First-principles data

Crystal	System	Functional	Remark	Result
bilayer of H-WSTe (Te-W-S from the bottom) on H-WSTe (S-W-Te from the bottom) in AbA AbA stacking	sites labeled bottom to top, uppercase for anions and lowercase for cations	HSE06-D3(BJ) on r2SCAN+rVV10 geometries	not checked against measurements; sensitive to the layer spacing, which this method didn't relax	relative energy with respect to AbA BcB stacking 142.64 meV per unit cell
a bilayer of H-WSeTe (Se-W-Te from the bottom) in AbA CaC stacking	sites lettered from the bottom, anions in capitals	DFT-LDA	not checked against measurements	relative energy with respect to AbA BcB stacking 10.64 meV per unit cell; distance from the top atomic plane of the lower layer to the bottom atomic plane of the upper layer 3.248 Å; electrostatic potential difference (vacuum above minus vacuum below) 1292.8 mV; rigid-layer shear (C) mode frequency 14.4 cm⁻¹; rigid-layer breathing mode frequency 24.0 cm⁻¹